ordered Hf0.5Zr0.5O2 (Pc, no. 7), C–Sr complex (C_O–Sr_Hf), polar orthorhombic phase, Hf and Zr in alternate (001) planes, charge -2, on the O site with 2 Hf at 2.12 to 2.24 Å and 2 Zr at 2.15 to 2.26 Å, atom: Sr with 7 O at 2.32 to 2.89 Å and 1 C at 2.54 Å, part of the defect; r2SCAN; ground-state q_Bader(Sr): 1.57 e